V3Hf (Fm-3m) by MS2 -> near-Fermi-level density of states (DOS, window half-width ≈ 0.4 eV) 1.721 states/eV per atom
Ni8Fe4Y (C2/m), neutral O_i center, 26-atom host supercell by DFT-HSE06 -> near-Fermi-level density of states (DOS, window half-width ≈ 0.4 eV) 0.195 states/eV per atom, spin polarization ratio near the Fermi energy 12.05 %, net spin magnetization integrated over the cell 36.51 Bohr magnetons, largest atomic spin magnetic moment 3.274 Bohr magnetons
Ta2Nb4C3N3 (P-3m1), neutral C interstitial, 48-atom cell by DFT-r2SCAN -> near-Fermi-level density of states (DOS, window half-width ≈ 0.4 eV) 0.295 states/eV per atom
SnAl2Sr3O9 (P-3m1) by WC -> near-Fermi-level density of states (DOS, window half-width ≈ 0.4 eV) 0.584 states/eV per atom
NbTiPbBaO6 (I4/mmm) by DFT-r2SCAN -> near-Fermi-level density of states (DOS, window half-width ≈ 0.4 eV) 0.239 states/eV per atom, excess enthalpy over a mechanical mixture of P4/mmm Pb2TiNbO6 and P4/mmm Ba2TiNbO6 -1.182 meV atom⁻¹
Ru2BaO6 (Pbam) by mBEEF -> near-Fermi-level density of states (DOS, window half-width ≈ 0.4 eV) 0.651 states/eV per atom
RhSrGe2Si (I4mm) by HISS -> near-Fermi-level density of states (DOS, window half-width ≈ 0.4 eV) 0.297 states/eV per atom
Cu3AsS4 (P-43m) by rev-vdW-DF2 (remark: doubtful: the average over energy may be far from the value at the Fermi level itself, and can even change the other way) -> near-Fermi-level density of states (DOS, window half-width ≈ 0.4 eV) 0.391 states/eV per atom
Al9Fe2Ba (P6/mmm) by DFT-PBEsol -> near-Fermi-level density of states (DOS, window half-width ≈ 0.4 eV) 0.590 states/eV per atom
Sn2Ni4SeS5 (Cm) by DFT (LDA) -> near-Fermi-level density of states (DOS, window half-width ≈ 0.4 eV) 0.557 states/eV per atom
In3Al2Cu3Ni2 (Cm) by DFT-PBEsol -> near-Fermi-level density of states (DOS, window half-width ≈ 0.4 eV) 0.319 states/eV per atom, excess enthalpy over a mechanical mixture of Cm Ni2Cu3Al5 and Cm Ni2Cu3In5 27.10 meV atom⁻¹
HfZr3Co4 (Pmmm) by DFT-r2SCAN -> near-Fermi-level density of states (DOS, window half-width ≈ 0.4 eV) 1.104 states/eV per atom
GaPd4La2As3 (C222) by MS-PBEl -> near-Fermi-level density of states (DOS, window half-width ≈ 0.4 eV) 0.449 states/eV per atom
Al4CoSc2Ge2 (I4/mmm), Si_Ge center, substitution level 1/8 by DFT (LDA) -> near-Fermi-level density of states (DOS, window half-width ≈ 0.4 eV) 0.316 states/eV per atom
TiNbZn4 (F-43m), neutral Ti-on-Nb antisite, 24-atom cell by DFT-r2SCAN -> near-Fermi-level density of states (DOS, window half-width ≈ 0.4 eV) 0.952 states/eV per atom
AgPd5Mn4 (P4/mmm) by DFT-r2SCAN (remark: not the ground state) -> near-Fermi-level density of states (DOS, window half-width ≈ 0.4 eV) 0.338 states/eV per atom, spin polarization ratio near the Fermi energy -25.57 %, largest atomic spin magnetic moment 4.252 Bohr magnetons